Calculated properties

hexagonal C1 Mo2 Si2 [P63/mmc, #194], on the lattice of Mo2Ga2C by r2SCAN+rVV10+SOC -> near-Fermi-level density of states (DOS, window half-width ≈ 0.2 eV) 0.636 states/eV per atom
tetragonal YScAuAg intermetallic [P4mm, #99] by TPSS -> near-Fermi-level density of states (DOS, window half-width ≈ 0.2 eV) 0.766 states/eV per atom, Fermi velocity averaged over the Fermi surface 4.186 10⁵ m/s
tetragonal HfPtAgCu intermetallic [I-4m2, #119] by r2SCAN meta-GGA -> near-Fermi-level density of states (DOS, window half-width ≈ 0.2 eV) 0.442 states/eV per atom, Fermi velocity averaged over the Fermi surface 3.395 10⁵ m/s, ħω_p (directional average) 3.354 eV, basal-plane Drude plasma energy ħω_p 3.773 eV, unscreened plasma frequency along c 2.296 eV, ⟨ρλ⟩ (orientational average) 20.43 10⁻¹⁶ Ω m²
tetragonal strontium aluminum silicide (SrAlSi) [I41md, #109], on the lattice of SrGaSi by HSE06 hybrid DFT -> near-Fermi-level density of states (DOS, window half-width ≈ 0.2 eV) 0.335 states/eV per atom